| Formula | System | Theory | Remark | Ionization energy [eV] |
|---|---|---|---|---|
| InS | free-standing 2D crystal | DFT (PBEsol) | - | 6.4 |
| CdGeCl6 | sheet | WC | - | 7.7 |
| TaReS$_{4}$ | free-standing 2D crystal | DFT (PBE) | - | 5.6 |
| GeTe | sheet | DFT (PBEsol) | - | 4.1 |
| WTe$_{2}$ | free-standing 2D crystal, biaxial in-plane strain ε = +1.6% | PBE0@PBE | - | 5.3 |
| HfSSe | free-standing 2D crystal | r2SCAN meta-GGA | doubtful | 6.0 |
| SnSc$_{2}$Te$_{4}$ | free-standing 2D crystal | DFT-LDA | - | 5.1 |
| Ge$_{2}$PBr | free-standing 2D crystal | r2SCAN meta-GGA | - | 5.5 |
| C | free-standing 2D crystal, uniaxially strained in-plane by +1.5%, normal to a shortest lattice vector | DFT (PBEsol) | - | 4.4 |
| Hf$_{3}$TiSSe$_{7}$ | free-standing 2D crystal | DFT (PBEsol) | - | 5.4 |
| AsSbSe$_{2}$Te | free-standing 2D crystal | HSE06 hybrid DFT | doubtful | 5.9 |
| BiSbS3 | sheet | MS2 | - | 6.0 |